Computed values

In₄SbTe₃ (I4/mmm, tetragonal), (100) face, t_film = 6.1 Å by DFT-HSE06 → vacuum work function 4.54 eV
Zr₄TiZn (P4/mmm, tetragonal), (101) face, t_film = 6.0 Å by DFT-r2SCAN → vacuum work function 3.42 eV
Ta₃Al (Cmcm, orthorhombic), (010) face, t_film = 4.7 Å by HISS+SOC → vacuum work function 4.59 eV
ScNb₂B₆ (P6/mmm, hexagonal), (101̄0) face, t_film = 13.9 Å by DFT (LDA) → vacuum work function 4.98 eV